Simulation summary

Formula & Case & Method & Remark & Initial-state Zn 1s core-level binding energy shift relative to the Zn average in the defect-free film [eV] & Zn 1s binding energy shift in the initial-state approximation, relative to the same atom without the defect [eV] \\
\hline
am-InGaZnO$_{4}$ & Zn atom (bonded to 4 O; 3.84 Å from the defect) at an O vacancy (charge +2; the missing O was bonded to 2 Ga and 1 Zn; nearest metals Zn at 1.8 Å, Ga at 2.2 Å, Ga at 2.3 Å, Zn at 2.9 Å and Zn at 3.4 Å) & DFT-r2SCAN & not checked against measurements; a learned potential made the glass; without the cell's charged background, about 0.2 eV higher per unit of positive charge; with the core hole its sign may differ & -0.09 & -0.13 \\